1. monoclinic NbO5Ta [Cm]: hybrid DFT (HSE06) θD from the mean sound velocity 300.9 K